With r²SCAN, we obtain for TiMo6 (space group R-3m, no. 166) a ρph(300 K) in the ab plane of 6.337 μΩ·cm, a c-axis ρe-ph at 300 K of 8.148 μΩ·cm, a λep of 0.246 and a mean free path of electrons at 300 K of 15.33 nm.
With PBEsol, we obtain for Ti3Cd (space group P6_3/mmc, no. 194) (remark: doubtful) a ρph(300 K) in the ab plane of 134.9 μΩ·cm, a c-axis ρe-ph at 300 K of 111.5 μΩ·cm, a λep of 0.793 and a mean free path of electrons at 300 K of 1.112 nm.
With r²SCAN, we obtain for TaHf2AlB8 (space group P6/mmm, no. 191) a ρph(300 K) in the ab plane of 12.47 μΩ·cm, a c-axis ρe-ph at 300 K of 18.26 μΩ·cm, a λep of 0.351 and a mean free path of electrons at 300 K of 12.88 nm.
Calculations on Sc2As (space group P4/nmm) with r²SCAN yield a ρph(300 K) in the ab plane of 30.52 μΩ·cm, a c-axis ρe-ph at 300 K of 228.1 μΩ·cm, a λep of 0.311 and a mean free path of electrons at 300 K of 4.093 nm.
Calculations on Ti2Ru3PtAl2 (space group P4/mmm, no. 123) with r²SCAN yield a ρph(300 K) in the ab plane of 15.30 μΩ·cm, a c-axis ρe-ph at 300 K of 46.46 μΩ·cm, a λep of 0.203 and a mean free path of electrons at 300 K of 16.93 nm.
Calculations on Si2CGe (space group P3m1, no. 156) (biaxial ε∥ = +0.8%, (0001) plane) with PBEsol yield a ρph(300 K) in the ab plane of 50.96 μΩ·cm, a c-axis ρe-ph at 300 K of 129.5 μΩ·cm, a λep of 0.737 and a mean free path of electrons at 300 K of 4.062 nm.
With r²SCAN, we obtain for HfWRuC (space group P-6m2, no. 187) (using the TiWRuC cell parameters) a ρph(300 K) in the ab plane of 16.29 μΩ·cm, a c-axis ρe-ph at 300 K of 66.43 μΩ·cm, a λep of 0.405 and a mean free path of electrons at 300 K of 6.080 nm.
Calculations on W5Mo (space group P4/mmm) with PBEsol yield a ρph(300 K) in the ab plane of 5.479 μΩ·cm, a c-axis ρe-ph at 300 K of 5.553 μΩ·cm, a λep of 0.296 and a mean free path of electrons at 300 K of 15.79 nm.